| crystal | space group | system | method | remark | result |
|---|---|---|---|---|---|
| neutral Se atom interacting with a neutral Mo atom in vacuum | - | zero of energy at infinitely separated atoms, lowest electronic state obtained | scalar-relativistic LDA | not checked against measurements | V(r = 2.2 Å) -4.504 eV |
| V_O defect in the interface region of a-Al2O3 on a-InGa3Zn2O8 | - | 5.1 Å into the amorphous Al2O3 from interface 2, total charge 0, reaction: the O vacancy + H2 → 2 H on its cations | r²SCAN + harmonic transition-state theory | one path at one site in one model; only H's modes are counted; no tunnelling; not checked against measurements | k_r,H/k_r,D at 125 °C 2.2; k_r,H/k_r,D at 400 °C 1.8 |
| reaction cyclo[CH2CH2CH2CH2CH2]* → cyclo[CH2CH2CH2CH2CH]* + H* on Al-terminated γ-TiAl(110) | - | - | harmonic transition-state theory on optB88-vdW//rev-vdW-DF2 | the same calculation in rev-vdW-DF2 missed its lab check on barriers | base-10 logarithm of the forward reaction rate constant in s⁻¹ at 200 °C -2.3; base-10 logarithm of the forward reaction rate constant in s⁻¹ at 300 °C 0.1; base-10 logarithm of the forward reaction rate constant in s⁻¹ at 400 °C 1.9; log10(k_rev/s⁻¹) at 300 °C, per site at unit coverages 1.9; base-10 logarithm of the reactive sticking coefficient at 300 °C -11.7 |
| amorphous SiO2 with 4.1 OH per 100 Å² of surface | - | RuO4 adsorbed on a full inhibitor layer of acetic acid (bound by AcOH + OH* → C2H3O2* + H2O; 3.4 per nm²), less one molecule per cell,, surface cell area 1.45 nm² | transition-state theory on rev-vdW-DF2//r²SCAN+rVV10 | not checked against measurements; one patch of a glass that a learned potential made; the slab has a lower form; with estimated vibrations | Arrhenius desorption activation energy of the intact molecule at 250 °C 0.26 eV; common logarithm of k_des in s⁻¹ for the molecularly adsorbed species leaving intact at 150 °C 12.3; common logarithm of k_des in s⁻¹ for the molecularly adsorbed species leaving intact at 250 °C 12.9 |
| elementary step H2(ads) + O(ads) → OH(ads) + H(ads) on Ru(10-11) | - | - | r²SCAN+rVV10//rev-vdW-DF2 | not checked against measurements | energy of reaction with all species adsorbed separately -0.31 eV |
| NiAl | Pm-3m | In on Al's site | RPBE | not checked against measurements | ΔE_f relative to the most stable In site (Ni-rich limit set by E_f = 0 for a native defect) 0.00 eV; ΔE_f relative to the most stable In site (Al-rich limit set by E_f = 0 for a native defect) 0.00 eV; formation energy relative to the most stable In site, at the midpoint of the chemical potential range 0.00 eV |
| ScNi | Pm-3m, no. 221 | - | PBEsol + Boltzmann transport with electron-phonon scattering | the same calculation in r2SCAN missed its lab check on Hall coefficients for a constant mean free path | ordinary low-field Hall coefficient R_H at 295 K (negative for electrons) -0.348 ×10⁻¹⁰ m³/C; lattice-scattering-limited Hall mobility at 295 K 4.3 cm2/V·s |
| amorphous indium zinc oxide with an atomic In:Zn ratio of 1:2 | - | Zn atom (bonded to 4 O; 2.94 Å from the defect) at an O vacancy holding one H (charge +1; as H on metal; the missing O was bonded to 1 In and 3 Zn; nearest metals Zn at 1.6 Å, Zn at 2.3 Å, In at 2.3 Å, Zn at 2.9 Å and Zn at 3.6 Å) | LAK on r²SCAN geometries | such values missed their lab check; a learned potential made the glass; includes a lasting rearrangement of the glass | ⁶⁷Zn NMR quadrupolar coupling parameter C_Q -31.0 MHz |